First-principles data

Within r²SCAN+rVV10, a (11-20) slab of boron nitride [P3m1] is found to have a surface energy of 3.07 J m-2.